Within HSE06 on r2SCAN geometries, an O atom (bonded to 1 In and 2 Ga; 3.16 Å from the defect) at interstitial H (charge +1; as a hydroxyl; nearest metals Ga at 2.4 Å, Ga at 2.5 Å, Ga at 2.6 Å, Ga at 2.8 Å and Ga at 3.1 Å) in a-In-Ga-O (cation ratio In:Ga = 1:5) (remark: such values missed their lab check; a learned potential made the glass; includes a lasting rearrangement of the glass) is found to have a nuclear quadrupole coupling constant C_Q of ¹⁷O of 6.59 MHz.
An O atom (bonded to 2 In and 2 Ga; 2.74 Å from the defect) at interstitial H (charge +1; as a hydroxyl; nearest metals Ga at 2.4 Å, Ga at 2.6 Å, Ga at 2.6 Å, In at 2.6 Å and In at 2.9 Å) in a-In–Ga–Zn–O with cation ratio In:Ga:Zn = 3:2:1 was studied in r2SCAN (remark: such values missed their lab check; a learned potential made the glass), where its nuclear quadrupole coupling constant C_Q of ¹⁷O equals -2.38 MHz and its EFG asymmetry parameter η equals 0.40.
Within LAK on r2SCAN geometries, an O atom (bonded to 1 In and 3 Zn; 3.90 Å from the defect) at an O vacancy holding one H (charge +1; as H on metal; the missing O was bonded to 1 In and 2 Zn; nearest metals Zn at 1.8 Å, In at 2.0 Å, Zn at 2.6 Å, Zn at 3.4 Å and Zn at 3.4 Å) in a-In–Ga–Zn–O with cation ratio In:Ga:Zn = 2:1:3 (remark: such values missed their lab check; a learned potential made the glass) is found to have a nuclear quadrupole coupling constant C_Q of ¹⁷O of -2.77 MHz.
An O atom (bonded to 3 In and 1 Ga; 2.70 Å from the defect) at an O vacancy with one H 2.3 Å away (charge -1; as H on metal; the missing O was bonded to 4 In; the metals nearest to the vacant site are Ga at 1.6 Å, In at 2.2 Å, In at 2.3 Å, In at 2.6 Å and In at 3.7 Å) in a-In-Ga-O (cation ratio In:Ga = 3:1) was studied in r2SCAN (remark: such values missed their lab check; a learned potential made the glass; it may ionize in a larger cell; metals trap two of the electrons, and in HSE06 such forms are almost never as stable as charge +1), where its nuclear quadrupole coupling constant C_Q of ¹⁷O equals 3.57 MHz and its EFG asymmetry parameter η equals 0.67.
An O atom (bonded to 2 In and 2 Zn; 2.73 Å from the defect) at an O vacancy (charge +2; the missing O was bonded to 4 In; nearest metals In at 2.3 Å, In at 2.7 Å, In at 2.7 Å, In at 2.9 Å and In at 3.5 Å) in a-In-Zn-O (cation ratio In:Zn = 5:1) was studied in HSE06 on r2SCAN geometries (remark: such values missed their lab check; a learned potential made the glass; includes a lasting rearrangement of the glass), where its nuclear quadrupole coupling constant C_Q of ¹⁷O equals -1.24 MHz.
Within r2SCAN, an O atom (bonded to 2 In and 1 Ga; to 1 In, 1 Ga and 1 Zn without the defect; 2.75 Å from the defect) at an O vacancy (charge +2; the missing O was bonded to 1 In and 2 Zn; nearest metals Zn at 2.0 Å, In at 2.0 Å, Zn at 2.1 Å, Ga at 3.5 Å and In at 3.7 Å) in amorphous In-Ga-Zn oxide (In:Ga:Zn = 1:2:1) (remark: such values missed their lab check; a learned potential made the glass; includes a lasting rearrangement of the glass) is found to have a nuclear quadrupole coupling constant C_Q of ¹⁷O of 4.57 MHz and an EFG asymmetry parameter η of 0.39.
Within HSE06 on r2SCAN geometries, an O atom (bonded to 4 In; 2.99 Å from the defect) at interstitial H (charge -1; as H on metal; nearest metals Ga at 1.6 Å, In at 2.1 Å, In at 2.6 Å, In at 3.2 Å and In at 3.5 Å) in a-In-Ga-O (cation ratio In:Ga = 2:1) (remark: such values missed their lab check; a learned potential made the glass; usually not the lowest form at this charge) is found to have a nuclear quadrupole coupling constant C_Q of ¹⁷O of -2.30 MHz.
Within HSE06 on r2SCAN geometries, an O atom (bonded to 1 In, 2 Ga and 1 Zn at 1.92 to 2.28 Å) in amorphous In-Ga-Zn oxide (In:Ga:Zn = 2:3:1) (defect-free, quenched sample 6) (remark: such values missed their lab check; a learned potential made the glass) is found to have a nuclear quadrupole coupling constant C_Q of ¹⁷O of 2.57 MHz.
Within HSE06 on r2SCAN geometries, an O atom (neighbours Ga at 1.85 Å (which has 4 O), Ga at 1.92 Å (4 O), Zn at 1.96 Å (4 O); 2.76 Å from the defect) at an O vacancy (charge 0; the missing O was bonded to 2 Ga and 1 Zn; nearest metals Zn at 1.5 Å, Ga at 1.9 Å, Ga at 2.4 Å, Zn at 3.2 Å and Zn at 3.4 Å) in amorphous Ga-Zn oxide (Ga:Zn = 1:2) (remark: such values missed their lab check; a learned potential made the glass; the sign means little, as η is near 1) is found to have a nuclear quadrupole coupling constant C_Q of ¹⁷O of -5.77 MHz and an EFG asymmetry parameter η of 0.99.
Within HSE06 on r2SCAN geometries, an O atom (bonded to 1 In and 2 Ga; 2.29 Å from the defect) at an O vacancy holding one H (charge -1; as H on metal; the missing O was bonded to 1 In, 1 Ga and 2 Zn; nearest metals In at 1.6 Å, Ga at 1.6 Å, Zn at 2.5 Å, Ga at 2.9 Å and Zn at 2.9 Å) in a-In–Ga–Zn–O with cation ratio In:Ga:Zn = 1:1:2 (remark: such values missed their lab check; a learned potential made the glass; metals trap two of the electrons, and in HSE06 such forms are almost never as stable as charge +1) is found to have a nuclear quadrupole coupling constant C_Q of ¹⁷O of 5.66 MHz.
Within HSE06 on r2SCAN geometries, an O atom (bonded to 1 In and 3 Zn; 2.84 Å from the defect) at interstitial H (charge -1; as a hydroxyl; nearest metals Zn at 2.5 Å, Zn at 2.6 Å, Zn at 2.7 Å, In at 2.9 Å and Zn at 3.2 Å) in a-In-Zn-O (cation ratio In:Zn = 1:1) (remark: such values missed their lab check; a learned potential made the glass; it may ionize in a larger cell; metals trap two of the electrons, and in HSE06 such forms are almost never as stable as charge +1; the sign means little, as η is near 1) is found to have a nuclear quadrupole coupling constant C_Q of ¹⁷O of 2.99 MHz.
Within LAK on r2SCAN geometries, an O atom (bonded to 2 In, 1 Ga and 1 Zn; 3.55 Å from the defect) at interstitial H (charge -1; as a hydroxyl; nearest metals In at 2.5 Å, In at 2.6 Å, In at 2.7 Å, In at 2.7 Å and In at 3.0 Å) in a-In–Ga–Zn–O with cation ratio In:Ga:Zn = 10:1:1 (remark: such values missed their lab check; a learned potential made the glass; it may ionize in a larger cell; metals trap two of the electrons, and in HSE06 such forms are almost never as stable as charge +1; includes a lasting rearrangement of the glass) is found to have a nuclear quadrupole coupling constant C_Q of ¹⁷O of 2.05 MHz.
Within HSE06 on r2SCAN geometries, an O atom (bonded to 2 Ga and 1 Zn; 2.72 Å from the defect) at an O vacancy holding one H (charge -1; as H on metal; the missing O was bonded to 2 Ga and 1 Zn; nearest metals Ga at 1.7 Å, Zn at 1.9 Å, Ga at 2.5 Å, Zn at 3.2 Å and Ga at 3.3 Å) in a-In–Ga–Zn–O with cation ratio In:Ga:Zn = 1:3:6 (remark: such values missed their lab check; a learned potential made the glass; it may ionize in a larger cell; metals trap two of the electrons, and in HSE06 such forms are almost never as stable as charge +1) is found to have a nuclear quadrupole coupling constant C_Q of ¹⁷O of 5.74 MHz.
An O atom (bonded to 3 In; to 4 In without the defect; 3.01 Å from the defect) at an O vacancy (charge +2; the missing O was bonded to 2 In and 2 Zn; nearest metals Zn at 2.4 Å, In at 2.6 Å, Zn at 2.6 Å, In at 2.7 Å and In at 3.3 Å) in a-In–Ga–Zn–O with cation ratio In:Ga:Zn = 5:1:3 was studied in LAK on r2SCAN geometries (remark: such values missed their lab check; a learned potential made the glass; includes a lasting rearrangement of the glass), where its nuclear quadrupole coupling constant C_Q of ¹⁷O equals 4.56 MHz.
An O atom (bonded to 3 In and 1 Zn; 3.84 Å from the defect) at interstitial H (charge +1; as a hydroxyl; nearest metals Ga at 2.3 Å, Ga at 2.6 Å, In at 2.8 Å, Zn at 2.9 Å and In at 3.0 Å) in non-crystalline InGaZnO$_{4}$ formed by cooling at 3 kelvin per picosecond was studied in r2SCAN (remark: such values missed their lab check; a learned potential made the glass; includes a lasting rearrangement of the glass; the sign means little, as η is near 1), where its nuclear quadrupole coupling constant C_Q of ¹⁷O equals -1.82 MHz and its EFG asymmetry parameter η equals 0.94.
An O atom (bonded to 1 In and 2 Ga; 3.05 Å from the defect) at an O vacancy (charge 0; the missing O was bonded to 1 In and 2 Ga; nearest metals In at 1.6 Å, Ga at 1.7 Å, Ga at 2.4 Å, Ga at 3.2 Å and Ga at 3.7 Å) in amorphous In-Ga oxide (In:Ga = 1:2) was studied in LAK on r2SCAN geometries (remark: such values missed their lab check; a learned potential made the glass), where its nuclear quadrupole coupling constant C_Q of ¹⁷O equals 5.52 MHz.
Within HSE06 on r2SCAN geometries, an O atom (bonded to 1 Ga and 3 Zn at 1.90 to 2.12 Å) in a-Ga-Zn-O (cation ratio Ga:Zn = 1:1) (quenched structure 8, no defects) (remark: such values missed their lab check; a learned potential made the glass) is found to have a nuclear quadrupole coupling constant C_Q of ¹⁷O of -1.51 MHz.
An O atom (bonded to 3 Ga; 3.70 Å from the defect) at interstitial H (charge +1; as a hydroxyl; nearest metals Ga at 2.5 Å, Ga at 2.6 Å, Ga at 2.6 Å, Ga at 2.7 Å and Ga at 3.3 Å) in a-Ga-Zn-O (cation ratio Ga:Zn = 5:1) was studied in HSE06 on r2SCAN geometries (remark: such values missed their lab check; a learned potential made the glass; includes a lasting rearrangement of the glass), where its nuclear quadrupole coupling constant C_Q of ¹⁷O equals 5.24 MHz.
Within LAK on r2SCAN geometries, an O atom (bonded to 3 In and 1 Ga; 2.89 Å from the defect) at interstitial H (charge -1; as a hydroxyl; nearest metals In at 2.4 Å, Ga at 2.4 Å, Ga at 2.5 Å, Ga at 2.8 Å and Ga at 3.1 Å) in a-In-Ga-O (cation ratio In:Ga = 1:1) (remark: such values missed their lab check; a learned potential made the glass; it may ionize in a larger cell; metals trap two of the electrons, and in HSE06 such forms are almost never as stable as charge +1) is found to have a nuclear quadrupole coupling constant C_Q of ¹⁷O of 4.03 MHz.
An O atom (bonded to 3 Ga at 1.81 to 2.08 Å) in a-In–Ga–Zn–O with cation ratio In:Ga:Zn = 1:4:1 (quenched structure 4, no defects) was studied in r2SCAN (remark: such values missed their lab check; a learned potential made the glass), where its nuclear quadrupole coupling constant C_Q of ¹⁷O equals 5.23 MHz and its EFG asymmetry parameter η equals 0.83.
Within r2SCAN, an O atom (bonded to 1 In and 3 Zn; 3.11 Å from the defect) at an O vacancy holding one H (charge +1; as H on metal; the missing O was bonded to 4 Zn; nearest metals Zn at 1.9 Å, Zn at 1.9 Å, Zn at 2.1 Å, Zn at 2.6 Å and Zn at 3.2 Å) in a-In-Zn-O (cation ratio In:Zn = 1:5) (remark: such values missed their lab check; a learned potential made the glass; the sign means little, as η is near 1) is found to have a nuclear quadrupole coupling constant C_Q of ¹⁷O of -2.02 MHz and an EFG asymmetry parameter η of 0.96.
Within HSE06 on r2SCAN geometries, an O atom (bonded to 1 In and 3 Zn at 1.93 to 2.47 Å) in amorphous In-Zn oxide (In:Zn = 1:2) (defect-free, quenched sample 4) (remark: such values missed their lab check; a learned potential made the glass) is found to have a nuclear quadrupole coupling constant C_Q of ¹⁷O of -1.76 MHz.
Within HSE06 on r2SCAN geometries, an O atom (bonded to 1 In and 2 Zn; 2.88 Å from the defect) at an O vacancy holding two H (charge 0; as two H on metals; the missing O was bonded to 4 In; nearest metals In at 2.1 Å, In at 2.3 Å, In at 2.4 Å, In at 2.8 Å and Zn at 3.7 Å) in a-In-Zn-O (cation ratio In:Zn = 2:1) (remark: such values missed their lab check; a learned potential made the glass) is found to have a nuclear quadrupole coupling constant C_Q of ¹⁷O of 4.65 MHz.
An O atom (bonded to 2 Ga and 1 Zn; 3.02 Å from the defect) at an O vacancy (charge 0; the missing O was bonded to 2 Ga and 1 Zn; nearest metals Zn at 1.3 Å, Ga at 1.6 Å, Ga at 2.8 Å, Ga at 3.2 Å and Ga at 3.5 Å) in a-Ga-Zn-O (cation ratio Ga:Zn = 2:1) was studied in LAK on r2SCAN geometries (remark: such values missed their lab check; a learned potential made the glass; includes a lasting rearrangement of the glass), where its nuclear quadrupole coupling constant C_Q of ¹⁷O equals 3.76 MHz.
Within LAK on r2SCAN geometries, an O atom (bonded to 3 In and 1 Zn; 2.69 Å from the defect) at interstitial H (charge -1; as a hydroxyl; nearest metals Ga at 2.3 Å, Zn at 2.6 Å, In at 2.7 Å, Ga at 2.8 Å and In at 2.8 Å) in a-In–Ga–Zn–O with cation ratio In:Ga:Zn = 3:1:2 (remark: such values missed their lab check; a learned potential made the glass; it may ionize in a larger cell; metals trap two of the electrons, and in HSE06 such forms are almost never as stable as charge +1) is found to have a nuclear quadrupole coupling constant C_Q of ¹⁷O of -3.14 MHz.
An O atom (bonded to 1 In, 1 Ga and 2 Zn at 1.98 to 2.22 Å) in a-In–Ga–Zn–O with cation ratio In:Ga:Zn = 1:1:4 (quenched structure 6, no defects) was studied in r2SCAN (remark: such values missed their lab check; a learned potential made the glass), where its nuclear quadrupole coupling constant C_Q of ¹⁷O equals 1.65 MHz and its EFG asymmetry parameter η equals 0.70.